DFT results

DFT-PBEsol run on Ag2MgS2 (P21/c) finished: shear modulus (Hill average) = 12.47 GPa, Young's modulus (Hill average) = 35.25 GPa, Poisson's ratio (Hill average) = 0.414, longitudinal speed of sound in a polycrystal = 4.010 km/s, transverse speed of sound in a polycrystal = 1.537 km/s, elastic Debye temperature = 194.0 K
MACE-MPA-0 (machine-learned potential) run on SrRh2SiGe (Cm) finished: shear modulus (Hill average) = 47.75 GPa, Young's modulus (Hill average) = 118.8 GPa, highest zone-centre vibration of the computed cell = 322.0 cm⁻¹, energy relative to the I4mm order = -3.455 meV/atom, Poisson's ratio (Hill average) = 0.243, longitudinal speed of sound in a polycrystal = 4.530 km/s